Relaxed structures from a DFT study of these cases:
- O on N's site with added H near the interface of Al2O3 on GaN(0001)
- O on N's site near the interface of Al2O3 on GaN(0001)

They can include metastable forms and reference structures, such as a clean host or a free molecule. Learned potentials proposed many of the starting structures, and made any amorphous part.

A periodic cell (Al52Ga75H5N74O80, charge +1, net moment 1 μB), relaxed in r2SCAN:
286
Lattice="11.4785 0 0 -0.4415 11.47 0 -0.3313 -0.3754 23.6772" pbc="T T T"
N 7.861 5.5 0.031
N 0.797 10.094 0.034
N 8.739 2.461 0.106
N 2.525 4.008 0.084
N 10.956 4.789 0.129
N 6.964 8.558 0.148
N 6.54 0.176 0.231
N 0.338 1.692 0.189
N 4.753 6.268 0.16
N 1.687 7.065 0.25
N 3.908 9.369 0.19
N 10.049 7.837 0.284
N 9.158 10.894 0.282
Ga 5.163 1.489 0.674
Ga 2.159 2.196 0.703
Ga 7.355 3.741 0.673
Ga 4.316 4.47 0.747
Ga 2.547 10.631 0.746
Ga 8.3 0.736 0.849
Ga 10.474 3.009 0.768
Ga 1.227 5.247 0.805
Ga 9.575 6.009 0.799
Ga 6.557 6.754 0.77
Ga 3.485 7.575 0.816
Ga 0.345 8.361 0.829
Ga 5.672 9.833 0.828
Ga 10.968 11.342 0.798
Ga 8.687 9.088 0.881
N 5.185 1.445 2.664
N 2.111 2.202 2.673
N 10.499 2.972 2.72
N 7.395 3.731 2.674
N 4.308 4.492 2.711
N 1.227 5.265 2.747
N 9.608 6.018 2.749
N 6.53 6.789 2.731
N 2.541 10.624 2.71
N 10.952 11.377 2.74
N 8.286 0.694 2.777
N 3.438 7.564 2.756
N 0.353 8.332 2.766
N 8.721 9.093 2.805
N 5.649 9.858 2.764
Ga 3.433 0.939 3.341
Ga 5.64 3.216 3.332
Ga 6.506 0.188 3.367
Ga 0.352 1.699 3.355
Ga 8.723 2.485 3.37
Ga 2.551 3.976 3.354
Ga 10.936 4.75 3.377
Ga 7.838 5.499 3.359
Ga 4.764 6.273 3.353
Ga 1.672 7.047 3.388
Ga 10.055 7.805 3.382
Ga 6.955 8.57 3.404
Ga 3.87 9.36 3.369
Ga 0.794 10.116 3.396
Ga 9.176 10.886 3.395
N 6.513 0.18 5.321
N 3.423 0.934 5.305
N 0.343 1.691 5.317
N 8.732 2.465 5.331
N 5.64 3.22 5.299
N 2.541 3.978 5.318
N 10.933 4.745 5.335
N 7.843 5.513 5.316
N 4.757 6.286 5.314
N 1.66 7.041 5.346
N 10.053 7.805 5.337
N 3.865 9.357 5.327
N 0.78 10.106 5.344
N 9.176 10.879 5.347
N 6.961 8.587 5.352
Ga 4.315 4.494 5.923
Ga 6.529 6.794 5.948
Ga 3.435 7.567 5.933
Ga 11.381 -0.086 5.983
Ga 8.279 0.677 5.966
Ga 5.184 1.444 5.951
Ga 2.101 2.195 5.967
Ga 10.501 2.959 5.97
Ga 7.401 3.733 5.954
Ga 1.217 5.246 5.958
Ga 9.605 6.021 5.959
Ga 0.332 8.324 5.965
Ga 8.739 9.09 5.972
Ga 5.634 9.872 5.962
Ga 2.54 10.63 5.967
N -0.087 -0.104 7.943
N 8.275 0.661 7.93
N 5.169 1.445 7.909
N 2.092 2.194 7.939
N 10.507 2.947 7.937
N 7.403 3.733 7.915
N 4.313 4.507 7.88
N 9.6 6.016 7.918
N 6.535 6.812 7.902
N 3.421 7.572 7.909
N 0.333 8.31 7.939
N 8.757 9.084 7.93
N 5.627 9.884 7.923
N 2.525 10.627 7.927
N 1.206 5.244 7.952
Ga 8.73 2.443 8.537
Ga 5.628 3.222 8.515
Ga 2.569 3.973 8.527
Ga 4.768 6.294 8.475
Ga 1.659 7.04 8.452
Ga 6.971 8.615 8.519
Ga 3.859 9.372 8.526
Ga 6.498 0.205 8.586
Ga 3.42 0.928 8.582
Ga 0.336 1.661 8.607
Ga 10.89 4.739 8.569
Ga 7.836 5.522 8.553
Ga 10.052 7.781 8.582
Ga 0.78 10.083 8.598
Ga 9.183 10.874 8.576
N 4.766 6.331 10.421
N 8.733 2.44 10.482
N 5.618 3.242 10.461
N 2.6 3.984 10.497
N 7.806 5.525 10.527
N 10.066 7.74 10.547
N 6.979 8.661 10.461
N 3.841 9.374 10.486
N 9.203 10.878 10.529
N 6.453 0.26 10.567
N 3.392 0.92 10.558
N 0.328 1.623 10.603
N 10.864 4.738 10.559
O 1.675 7.01 10.564
N 0.795 10.005 10.569
Ga 7.395 3.708 11.038
Ga 1.193 5.146 11.023
Ga 3.508 7.597 11.019
Ga 10.467 2.91 11.136
Ga 4.372 4.561 11.068
Ga 6.519 6.862 11.075
Ga 8.761 9.107 11.098
Ga 5.632 9.916 11.088
Ga 8.274 0.664 11.192
Ga 5.096 1.543 11.228
Ga 2.093 2.204 11.158
Ga 2.52 10.609 11.204
Ga 9.526 6.009 11.287
Ga 0.277 8.282 11.299
Ga -0.527 11.27 11.29
H 8.338 0.61 12.726
O 6.567 7.37 12.848
O 7.34 3.326 12.871
O 4.897 4.868 12.86
O 1.145 5.019 12.859
O 9.078 8.942 12.929
O 5.303 9.909 12.905
O 1.83 2.425 12.989
O 3.748 7.466 12.957
O 4.609 2.137 13.052
O 10.426 2.986 13.081
O 9.032 6.114 13.149
O -0.243 10.683 13.08
O 2.563 10.77 13.096
O 0.267 7.839 13.182
H 3.047 7.963 13.414
Al 5.688 3.412 13.717
Al 8.15 7.65 13.676
Al 0.558 3.536 13.795
Al 8.776 2.886 13.869
Al 5.375 8.335 13.889
Al 0.809 6.342 13.977
Al 4.149 10.816 13.981
Al 10.564 9.204 14.094
Al 4.04 5.771 14.151
Al 3.013 2.414 14.345
Al 1.129 11.157 14.286
O 8.654 1.339 14.762
O -0.294 5.195 14.85
O 2.402 6.254 14.809
Al 9.331 5.718 14.938
O 6.976 8.603 14.877
O 5.564 0.437 14.959
O 4.091 3.965 14.958
O 4.221 9.341 14.994
O 0.426 0.804 15.134
O 5.098 6.831 15.066
O 9.663 7.625 15.107
O 3.105 0.765 15.154
O 6.57 2.993 15.245
O 8.943 3.998 15.174
O 0.724 9.65 15.233
O 9.447 10.252 15.217
O 1.482 3.124 15.305
Al 10.158 0.51 15.373
Al 7.027 1.166 15.577
O 7.523 5.932 15.636
Al 7.979 9.63 15.962
Al 6.52 7.298 16.175
Al 7.449 4.215 16.3
Al 4.515 0.847 16.468
Al 0.693 1.998 16.587
Al 2.361 6.525 16.57
O 7.26 11.084 16.553
Al 4.347 4.046 16.743
Al -0.179 5.075 16.659
Al 4.06 9.149 16.71
O 10.372 1.456 16.826
O 9.698 5.816 16.942
O 0.682 6.535 16.923
O 2.557 8.24 16.877
Al 0.965 9.155 16.904
Al 9.644 7.607 17.048
O 7.978 8.252 17.09
O 6.153 1.426 17.183
O 3.842 2.417 17.19
O 5.93 4.575 17.388
O 3.214 5.262 17.441
O 5.325 8.041 17.362
O 10.755 8.944 17.432
O 3.98 10.77 17.44
O 0.046 3.556 17.473
O 8.508 3.81 17.767
Al 9.576 2.454 18.008
Al 7.157 0.368 18.072
O 1.569 1.401 18.076
O 1.557 9.888 18.479
O 8.508 1.191 18.736
Al 9.056 5.357 18.697
Al 3.288 2.326 18.891
O 9.706 7.222 18.979
Al 5.073 7.686 19.09
Al 10.279 9.339 19.123
Al 1.546 0.008 19.209
Al 5.89 4.65 19.233
O 5.91 10.805 19.245
O 2.14 3.681 19.328
O 8.684 10.139 19.349
O -0.62 11.053 19.305
Al 0.321 3.487 19.375
O 10.726 4.973 19.394
Al 2.929 5.326 19.398
O 4.646 6.023 19.444
O 3.748 8.836 19.399
Al 4.096 10.677 19.365
O 10.58 2.212 19.482
O 1.683 6.657 19.456
O 3.41 0.631 19.582
O 4.791 3.274 19.638
Al 1.945 8.464 19.647
Al 9.868 0.522 19.681
O 7.544 5.213 19.706
Al -0.19 6.675 19.802
O 6.51 8.107 19.937
Al 7.118 9.702 19.872
O 0.116 8.513 20.065
O 1.589 -0.261 21.133
O 6.732 2.096 21.324
O 0.54 3.642 21.299
O 3.041 5.137 21.306
O 3.977 10.634 21.319
O 9.325 0.642 21.408
Al 5.232 2.935 21.547
O 5.805 4.771 21.504
O 10.776 6.315 21.536
O 2.043 8.668 21.464
O 3.411 2.295 21.567
O 8.97 3.862 21.575
O 7.245 9.771 21.638
Al 3.17 0.474 21.688
Al 7.608 5.136 21.654
O 8.023 6.928 21.722
O 4.829 7.654 21.731
O 10.031 9.273 21.728
Al 0.482 9.609 21.767
Al 8.343 2.141 21.898
Al 2.235 3.643 21.876
Al 10.612 4.521 21.931
Al 6.636 8.079 21.892
Al 4.48 5.903 21.975
Al 3.666 9.017 22.017
Al 9.633 7.532 22.135
Al 8.77 10.489 22.143
H -0.015 1.294 22.845
H 6.246 -0.229 22.887
H 1.353 6.712 22.906
N 5.264 2.869 23.644
N 3.095 0.514 23.655

A periodic cell (Al52Ga75H5N74O80, charge +2), relaxed in HSE06:
286
Lattice="11.4785 0 0 -0.4415 11.47 0 -0.3313 -0.3754 23.6772" pbc="T T T"
N 7.859 5.502 0.043
N 0.797 10.095 0.047
N 8.739 2.461 0.121
N 2.524 4.009 0.087
N 10.957 4.789 0.139
N 6.539 0.176 0.244
N 0.337 1.692 0.206
N 4.75 6.27 0.171
N 6.962 8.56 0.158
N 3.904 9.368 0.194
N 1.684 7.066 0.265
N 10.048 7.837 0.291
N 9.159 10.895 0.287
Ga 5.162 1.49 0.678
Ga 2.159 2.198 0.708
Ga 7.353 3.742 0.677
Ga 2.547 10.632 0.75
Ga 10.473 3.01 0.778
Ga 4.313 4.472 0.75
Ga 1.227 5.246 0.81
Ga 9.574 6.01 0.802
Ga 6.556 6.756 0.772
Ga 3.482 7.576 0.823
Ga 0.343 8.362 0.836
Ga 5.668 9.832 0.832
Ga 10.967 11.342 0.805
Ga 8.3 0.734 0.855
Ga 8.686 9.089 0.882
N 5.183 1.445 2.674
N 2.111 2.204 2.684
N 10.498 2.974 2.732
N 7.394 3.732 2.684
N 4.305 4.494 2.721
N 6.528 6.79 2.739
N 2.54 10.625 2.719
N 8.285 0.694 2.785
N 1.226 5.266 2.758
N 9.608 6.019 2.757
N 3.435 7.566 2.767
N 0.351 8.333 2.778
N 8.72 9.094 2.811
N 5.645 9.858 2.772
N 10.951 11.377 2.75
Ga 3.432 0.939 3.343
Ga 5.638 3.217 3.332
Ga 6.505 0.188 3.368
Ga 0.351 1.7 3.358
Ga 8.721 2.486 3.371
Ga 2.549 3.977 3.358
Ga 10.935 4.752 3.381
Ga 7.836 5.5 3.358
Ga 4.762 6.274 3.355
Ga 1.67 7.047 3.392
Ga 10.052 7.806 3.384
Ga 6.953 8.571 3.404
Ga 3.868 9.361 3.372
Ga 0.793 10.117 3.399
Ga 9.174 10.886 3.397
N 6.512 0.181 5.326
N 3.421 0.935 5.312
N 0.343 1.692 5.325
N 8.731 2.466 5.337
N 5.638 3.221 5.304
N 2.538 3.98 5.33
N 10.934 4.747 5.345
N 7.842 5.514 5.321
N 4.755 6.288 5.323
N 10.052 7.806 5.345
N 3.863 9.357 5.338
N 1.659 7.041 5.361
N 6.959 8.588 5.357
N 0.779 10.106 5.352
N 9.175 10.88 5.355
Ga 5.183 1.445 5.948
Ga 4.315 4.495 5.921
Ga 6.529 6.795 5.945
Ga 3.436 7.568 5.932
Ga 11.38 -0.085 5.983
Ga 8.278 0.678 5.964
Ga 2.099 2.195 5.968
Ga 10.499 2.959 5.968
Ga 7.399 3.735 5.95
Ga 1.215 5.247 5.959
Ga 9.602 6.022 5.957
Ga 0.328 8.326 5.962
Ga 8.736 9.092 5.97
Ga 5.633 9.874 5.96
Ga 2.538 10.631 5.968
N -0.087 -0.105 7.948
N 8.275 0.662 7.932
N 5.168 1.445 7.909
N 2.091 2.197 7.943
N 10.51 2.949 7.939
N 7.403 3.735 7.913
N 4.312 4.508 7.881
N 9.598 6.017 7.92
N 6.533 6.813 7.904
N 3.42 7.572 7.921
N 0.332 8.31 7.947
N 8.754 9.084 7.932
N 5.625 9.885 7.925
N 2.522 10.629 7.932
N 1.205 5.25 7.969
Ga 1.658 7.045 8.424
Ga 8.73 2.445 8.53
Ga 5.629 3.221 8.506
Ga 2.571 3.973 8.522
Ga 7.834 5.522 8.548
Ga 4.771 6.291 8.47
Ga 6.969 8.616 8.516
Ga 3.858 9.377 8.522
Ga 6.497 0.205 8.581
Ga 3.42 0.931 8.577
Ga 0.335 1.662 8.605
Ga 10.884 4.739 8.565
Ga 10.046 7.781 8.576
Ga 0.779 10.085 8.596
Ga 9.181 10.874 8.573
N 4.761 6.327 10.418
N 8.738 2.45 10.473
N 5.618 3.242 10.451
N 2.597 3.997 10.491
N 7.801 5.527 10.522
N 10.067 7.737 10.541
N 6.974 8.663 10.458
N 3.828 9.37 10.483
N 9.203 10.876 10.527
N 6.45 0.257 10.562
N 3.389 0.925 10.553
N 0.33 1.623 10.603
N 10.868 4.748 10.555
O 1.683 7.015 10.571
N 0.798 9.994 10.571
Ga 7.393 3.708 11.033
Ga 1.192 5.146 11.022
Ga 3.519 7.597 11.008
Ga 10.469 2.913 11.136
Ga 4.377 4.554 11.064
Ga 6.517 6.865 11.074
Ga 8.756 9.107 11.097
Ga 5.626 9.917 11.091
Ga 8.274 0.672 11.179
Ga 5.1 1.544 11.22
Ga 2.095 2.211 11.156
Ga 2.52 10.617 11.203
Ga 9.517 6.011 11.282
Ga 0.261 8.288 11.294
Ga -0.529 11.267 11.287
H 8.348 0.636 12.718
O 1.144 5.035 12.849
O 6.567 7.381 12.84
O 7.338 3.326 12.86
O 4.883 4.852 12.856
O 3.72 7.458 12.925
O 9.084 8.931 12.919
O 5.276 9.912 12.9
O 4.625 2.121 13.031
O 1.841 2.45 12.979
O 10.428 2.996 13.07
O 9.039 6.119 13.138
O 0.294 7.825 13.143
O -0.243 10.674 13.071
O 2.551 10.756 13.088
H 3.041 7.956 13.406
Al 5.687 3.395 13.714
Al 8.151 7.647 13.678
Al 0.559 3.551 13.794
Al 8.771 2.886 13.866
Al 5.375 8.347 13.89
Al 0.817 6.344 13.983
Al 4.129 10.828 13.996
Al 10.556 9.203 14.1
Al 4.05 5.758 14.153
Al 1.121 11.13 14.288
Al 3.003 2.404 14.352
O 8.665 1.337 14.752
O -0.282 5.186 14.84
O 2.416 6.246 14.8
Al 9.335 5.722 14.937
O 6.979 8.609 14.866
O 5.575 0.434 14.958
O 4.1 3.948 14.956
O 5.1 6.841 15.044
O 4.22 9.343 14.993
O 3.128 0.743 15.129
O 0.438 0.781 15.146
O 9.667 7.628 15.092
O 6.586 2.989 15.233
O 8.941 4.007 15.159
O 0.706 9.615 15.22
O 9.447 10.257 15.206
O 1.483 3.104 15.291
Al 10.164 0.512 15.377
Al 7.039 1.161 15.573
O 7.523 5.939 15.624
Al 7.986 9.63 15.954
Al 6.522 7.305 16.166
Al 7.453 4.219 16.291
Al 4.535 0.841 16.471
O 7.277 11.086 16.546
Al 0.697 2.002 16.593
Al 2.373 6.523 16.564
Al 4.351 4.035 16.747
Al -0.172 5.088 16.658
Al 4.063 9.149 16.713
O 10.379 1.485 16.81
O 9.702 5.815 16.921
O 0.683 6.567 16.867
O 2.565 8.238 16.864
Al 0.953 9.112 16.896
Al 9.635 7.601 17.056
O 7.975 8.252 17.075
O 6.168 1.42 17.175
O 3.849 2.404 17.188
O 5.933 4.568 17.381
O 3.212 5.253 17.431
O 5.325 8.034 17.357
O 10.74 8.943 17.43
O 3.99 10.768 17.441
O 0.08 3.573 17.467
O 8.516 3.815 17.755
Al 9.573 2.454 18.006
Al 7.166 0.359 18.066
O 1.574 1.403 18.079
O 1.541 9.871 18.467
O 8.519 1.184 18.728
Al 9.058 5.351 18.698
Al 3.287 2.322 18.893
O 9.698 7.197 18.963
Al 5.071 7.688 19.09
Al 10.293 9.362 19.118
Al 1.555 0.001 19.203
Al 5.89 4.649 19.23
O 5.918 10.803 19.244
O 2.146 3.679 19.338
O -0.616 11.068 19.304
Al 0.327 3.492 19.371
O 10.73 4.972 19.383
Al 2.931 5.326 19.403
O 4.646 6.023 19.434
O 1.674 6.655 19.441
O 3.743 8.836 19.395
O 8.694 10.137 19.368
Al 4.102 10.674 19.37
O 10.58 2.221 19.472
O 3.408 0.623 19.579
O 4.792 3.277 19.638
Al 1.937 8.462 19.646
Al 9.872 0.532 19.69
O 7.545 5.2 19.708
Al -0.202 6.673 19.802
O 6.5 8.116 19.945
Al 7.124 9.704 19.883
O 0.104 8.507 20.062
O 1.593 -0.27 21.132
O 6.733 2.111 21.341
O 0.541 3.649 21.299
O 3.044 5.14 21.308
O 3.973 10.63 21.319
O 9.323 0.647 21.413
O 5.802 4.776 21.513
O 10.764 6.311 21.535
O 2.036 8.662 21.461
O 3.414 2.291 21.57
Al 5.231 2.943 21.551
O 8.971 3.863 21.59
O 7.252 9.767 21.647
Al 3.168 0.469 21.689
Al 7.606 5.134 21.657
O 8.018 6.927 21.729
O 4.825 7.654 21.738
O 10.04 9.273 21.744
Al 0.483 9.609 21.776
Al 8.341 2.146 21.913
Al 2.238 3.644 21.873
Al 10.612 4.52 21.939
Al 6.633 8.079 21.898
Al 4.479 5.903 21.985
Al 3.658 9.014 22.017
Al 9.629 7.531 22.141
Al 8.775 10.489 22.145
H 6.246 -0.232 22.902
H -0.018 1.296 22.864
H 1.351 6.714 22.924
N 3.094 0.515 23.663
N 5.262 2.87 23.66

A periodic cell (Al52Ga75H5N74O80), relaxed in HSE06:
286
Lattice="11.4785 0 0 -0.4415 11.47 0 -0.3313 -0.3754 23.6772" pbc="T T T"
N 7.853 5.499 0.032
N 0.79 10.092 0.034
N 8.733 2.459 0.11
N 2.523 4.006 0.055
N 10.948 4.785 0.107
N 6.956 8.56 0.147
N 6.534 0.175 0.232
N 0.331 1.689 0.178
N 4.746 6.27 0.165
N 1.678 7.066 0.245
N 3.902 9.367 0.177
N 10.036 7.84 0.287
N 9.149 10.899 0.273
Ga 5.154 1.486 0.664
Ga 2.153 2.196 0.679
Ga 7.348 3.742 0.667
Ga 4.308 4.469 0.73
Ga 2.542 10.63 0.729
Ga 8.293 0.734 0.848
Ga 10.47 3.009 0.754
Ga 1.22 5.242 0.776
Ga 9.569 6.006 0.78
Ga 6.553 6.755 0.764
Ga 3.476 7.577 0.806
Ga 0.335 8.36 0.821
Ga 5.663 9.831 0.821
Ga 10.959 11.342 0.788
Ga 8.677 9.094 0.874
N 5.179 1.443 2.659
N 2.105 2.194 2.651
N 10.492 2.966 2.704
N 7.39 3.731 2.67
N 4.307 4.489 2.691
N 1.22 5.258 2.722
N 9.598 6.017 2.729
N 6.527 6.791 2.724
N 3.433 7.564 2.743
N 2.537 10.624 2.693
N 10.943 11.377 2.729
N 8.28 0.692 2.776
N 0.344 8.334 2.756
N 8.711 9.097 2.797
N 5.643 9.856 2.757
Ga 3.426 0.935 3.331
Ga 0.347 1.698 3.346
Ga 5.634 3.216 3.323
Ga 2.551 3.966 3.321
Ga 10.922 4.747 3.348
Ga 4.76 6.27 3.336
Ga 6.501 0.185 3.364
Ga 8.718 2.484 3.363
Ga 7.832 5.5 3.353
Ga 1.665 7.043 3.363
Ga 10.042 7.803 3.364
Ga 6.949 8.57 3.403
Ga 3.863 9.361 3.356
Ga 0.79 10.119 3.379
Ga 9.172 10.885 3.395
N 6.51 0.176 5.317
N 3.419 0.927 5.295
N 0.339 1.69 5.307
N 8.726 2.464 5.321
N 5.637 3.221 5.287
N 2.551 3.958 5.27
N 10.906 4.737 5.292
N 7.837 5.516 5.309
N 4.757 6.282 5.29
N 1.652 7.034 5.312
N 10.038 7.803 5.312
N 6.955 8.585 5.35
N 3.86 9.358 5.308
N 0.779 10.114 5.319
N 9.177 10.876 5.346
Ga 5.179 1.446 5.941
Ga 7.398 3.736 5.947
Ga 4.307 4.497 5.911
Ga 1.206 5.213 5.876
Ga 3.435 7.563 5.902
Ga 0.318 8.331 5.92
Ga 11.385 -0.088 5.987
Ga 8.28 0.676 5.96
Ga 2.099 2.193 5.958
Ga 10.496 2.958 5.963
Ga 9.602 6.022 5.954
Ga 6.519 6.791 5.952
Ga 8.736 9.086 5.977
Ga 5.624 9.866 5.961
Ga 2.536 10.621 5.967
N 1.188 5.171 7.798
N -0.077 -0.11 7.948
N 8.283 0.664 7.916
N 5.166 1.452 7.89
N 2.092 2.189 7.924
N 10.504 2.943 7.926
N 7.403 3.743 7.901
N 4.302 4.518 7.863
N 9.604 6.025 7.912
N 6.522 6.812 7.903
N 3.418 7.566 7.852
N 0.318 8.323 7.86
N 8.759 9.081 7.934
N 5.614 9.874 7.915
N 2.523 10.615 7.923
Ga 1.632 6.987 8.293
Ga 8.728 2.452 8.533
Ga 5.621 3.238 8.498
Ga 2.55 3.982 8.505
Ga 10.91 4.743 8.547
Ga 4.744 6.307 8.497
Ga 6.97 8.614 8.523
Ga 3.843 9.341 8.54
Ga 6.498 0.202 8.553
Ga 3.415 0.923 8.57
Ga 0.338 1.663 8.61
Ga 7.837 5.533 8.556
Ga 10.08 7.788 8.594
Ga 0.783 10.054 8.608
Ga 9.188 10.875 8.579
H 1.394 6.716 9.799
N 5.617 3.273 10.43
N 4.737 6.357 10.434
N 6.473 0.269 10.502
N 3.388 0.937 10.527
N 8.741 2.473 10.47
N 2.583 4.029 10.48
N 10.891 4.772 10.532
N 7.806 5.552 10.525
N 6.986 8.677 10.458
N 3.83 9.368 10.491
N 9.217 10.892 10.53
N 0.336 1.639 10.607
N 10.118 7.762 10.566
N 0.807 9.981 10.591
Ga 7.387 3.73 11.043
Ga 1.224 5.253 11.047
Ga 10.477 2.948 11.14
Ga 4.368 4.577 11.074
Ga 6.508 6.888 11.1
Ga 8.775 9.117 11.115
Ga 5.629 9.943 11.07
Ga 8.278 0.688 11.169
Ga 5.128 1.541 11.17
Ga 2.108 2.234 11.166
Ga 3.535 7.636 11.236
Ga 2.532 10.628 11.216
Ga 9.536 6.031 11.28
Ga -0.51 11.276 11.303
Ga 0.305 8.296 11.452
O 1.78 7.038 11.69
H 8.306 0.651 12.708
O 1.018 4.902 12.846
O 4.731 1.992 12.946
O 7.309 3.368 12.862
O 4.791 4.812 12.917
O 6.649 7.408 12.863
O 9.066 9.01 12.944
O 5.365 10.061 12.885
O 1.846 2.383 13.006
O 4.066 7.592 12.968
O 10.386 2.969 13.083
O 9.076 6.15 13.144
O -0.23 10.714 13.101
O 2.568 10.81 13.097
O 0.078 7.886 13.301
Al 8.195 7.687 13.702
Al 5.614 3.329 13.75
Al 0.527 3.488 13.787
Al 0.9 6.378 13.813
Al 5.398 8.464 13.846
Al 8.714 2.924 13.898
Al 4.116 6.123 13.933
Al 4.167 10.928 13.964
Al 10.556 9.236 14.137
Al 1.142 11.121 14.339
Al 2.925 2.365 14.439
O 2.474 6.214 14.685
O 8.671 1.35 14.762
O -0.237 5.325 14.865
Al 9.407 5.763 14.928
O 6.986 8.646 14.884
O 5.557 0.529 14.999
O 4.159 3.578 14.992
O 4.337 9.475 15.002
O 9.57 7.666 15.139
O 3.097 0.718 15.188
O 0.449 0.79 15.199
O 6.696 3.005 15.212
O 8.986 4.062 15.168
O 5.109 6.851 15.153
O 1.434 3.113 15.307
O 0.699 9.617 15.265
O 9.451 10.299 15.251
Al 10.176 0.555 15.385
Al 7.046 1.201 15.595
O 7.566 5.981 15.723
Al 7.978 9.669 15.962
Al 6.523 7.348 16.174
Al 7.474 4.259 16.284
Al 2.508 6.55 16.427
Al 4.525 0.871 16.5
Al 0.683 2.051 16.632
Al -0.063 5.216 16.645
O 7.252 11.116 16.561
Al 4.334 3.973 16.717
Al 4.126 9.21 16.682
O 10.364 1.588 16.801
O 0.805 6.728 16.829
O 2.681 8.248 16.812
Al 0.959 8.909 16.869
O 9.792 5.861 16.989
Al 9.569 7.629 17.058
O 7.949 8.328 17.133
O 6.17 1.474 17.205
O 3.82 2.378 17.286
O 5.914 4.521 17.365
O 3.199 5.232 17.378
O 5.359 8.104 17.39
O 10.728 8.903 17.446
O 0.172 3.694 17.489
O 4.011 10.796 17.482
O 8.516 3.857 17.765
Al 9.514 2.469 18.024
Al 7.135 0.374 18.077
O 1.525 1.426 18.13
O 1.531 9.805 18.45
O 8.504 1.18 18.739
Al 9.071 5.374 18.71
Al 3.299 2.323 18.974
O 9.669 7.213 19.032
Al 5.066 7.695 19.084
Al 10.29 9.349 19.113
Al 1.552 -0.038 19.163
Al 5.887 4.641 19.188
O 5.921 10.806 19.265
O -0.621 11.06 19.283
Al 0.331 3.5 19.352
O 2.163 3.692 19.382
Al 2.919 5.345 19.363
O 4.639 6.02 19.397
O 1.647 6.653 19.449
O 3.741 8.829 19.446
O 8.701 10.145 19.393
Al 4.104 10.664 19.376
O 10.562 2.24 19.453
O 10.705 4.97 19.472
O 3.39 0.597 19.595
Al 9.877 0.532 19.68
O 4.819 3.27 19.671
O 7.529 5.206 19.705
Al 1.931 8.456 19.653
Al -0.219 6.684 19.839
Al 7.127 9.691 19.869
O 6.495 8.108 19.955
O 0.095 8.515 20.092
O 1.582 -0.293 21.12
O 6.732 2.096 21.342
O 0.533 3.627 21.296
O 3.041 5.16 21.298
O 3.977 10.63 21.328
O 9.332 0.655 21.408
O 3.404 2.285 21.538
Al 5.239 2.946 21.546
O 5.797 4.78 21.528
O 2.03 8.646 21.472
O 8.954 3.862 21.579
Al 7.593 5.135 21.645
O 10.775 6.329 21.571
O 7.242 9.767 21.639
Al 3.155 0.457 21.666
O 8.013 6.924 21.73
O 4.825 7.645 21.739
Al 2.236 3.651 21.832
O 10.025 9.275 21.753
Al 0.473 9.596 21.766
Al 8.34 2.145 21.905
Al 10.604 4.522 21.894
Al 6.627 8.078 21.889
Al 4.474 5.901 21.984
Al 3.657 9.007 21.998
Al 9.617 7.538 22.14
Al 8.765 10.493 22.129
H -0.026 1.292 22.837
H 6.239 -0.233 22.89
H 1.345 6.722 22.904
N 3.088 0.514 23.64
N 5.257 2.865 23.643
